Calculations on K2LiAlH6 in R-3m with GGA-PBE yield a lattice parameter a of 5.615 Å and a c lattice constant of 27.33 Å. Calculations on the (110) surface of rock-salt CsCl in Fm-3m (9.8 Å film) with GGA-PBEsol yield a mean nearest-neighbour distance of 3.328 Å, a slab thickness d between the centres of the outermost atoms of 7.179 Å and a separation of the closest pair of atoms of 3.322 Å. With PET-OMat-S (machine-learned potential), we obtain for a (001)-oriented B19 MoPt surface (19.7 Å thick film) a surface formation energy of 2.02 J/m2. Calculations on a (10$\bar{1}$0)-oriented trigonal ZrTi$_{2}$N$_{3}$ surface in P$\bar{3}$m1 (10.6 Å thick film) with DFT-LDA yield an average DOS within approximately ±0.2 eV of the Fermi level of 0.496 states/eV per atom. With r²SCAN, we obtain for a (11$\bar{2}$0)-oriented trigonal In$_{3}$NP$_{2}$ surface in P3m1 (3.9 Å thick film) an electron affinity (EA) of 3.73 eV. With DFT-LDA, we obtain for δ-TiH$_{2}$ in Fm$\bar{3}$m (remark: doubtful: it includes the strain energy of another functional's geometry) an enthalpy of formation of -0.74 eV/atom. Measurements on it find a formation enthalpy of -144 kJ/mol (cubic, 298 K). Calculations on a (010)-oriented orthorhombic HfSiO$_{4}$ surface in Cmmm (6.5 Å thick film) with GGA-PBE yield an electron affinity (EA) of 5.38 eV. Calculations on a (010)-oriented monoclinic ordered Ge$_{0.5}$Si$_{0.5}$O$_{2}$ surface in Pc (14.1 Å thick film) with PBE0@PBE yield a computed energy gap of 5.66 eV. With PBE+D3(BJ), we obtain for rhombohedral InSbTe$_{3}$ in R3m a lattice parameter a of 4.264 Å, a c lattice constant of 29.09 Å, a theoretical density of 6.735 g/cm3, a mean nearest-neighbour distance of 2.976 Å and an average interlayer distance d of 9.696 Å. Calculations on the (11-20) surface of AgIn in P3m1 (6.2 Å film) with rSCAN (remark: doubtful) yield an average DOS within approximately ±0.2 eV of the Fermi level of 0.249 states/eV per atom. With GGA-PBE, we obtain for orthorhombic Al$_{3}$N$_{2}$As in Imm2 an average DOS within approximately ±0.2 eV of the Fermi level of 0.152 states/eV per atom. With GGA-PBE, we obtain for monoclinic GeSi$_{2}$O$_{6}$ in C2 a lattice parameter a of 8.807 Å, a lattice parameter b of 5.005 Å, a c lattice constant of 5.576 Å and a conventional unit-cell parameter β of 90.69 degrees. Calculations on orthorhombic Nb$_{3}$CN$_{2}$ in Amm2 with GGA-PBE yield a mean atomic volume of 11.8 A^3/atom. With PBE+D3(BJ), we obtain for triclinic ordered Sn$_{0.1}$Ge$_{0.1}$Si$_{0.8}$C in P1 (remark: doubtful: it includes the strain energy of another functional's geometry) an enthalpy of formation of -0.10 eV/atom. Calculations on orthorhombic HfScW$_{2}$Mo$_{2}$ in Imm2 with WC yield a computed energy gap of 0.00 eV. Calculations on the (110) surface of Ga3P2As in Cmc21 (3.8 Å film) with GGA-PBEsol yield a surface formation energy of 0.61 J/m2.